DFT results

formula & space group & method & remark & net magnetization [μ_B/atom] \\
\hline
orthorhombic CrSn8Ge7F48 & Fmmm, #69 & r²SCAN0 & the magnetic order is undecided & 0.03 \\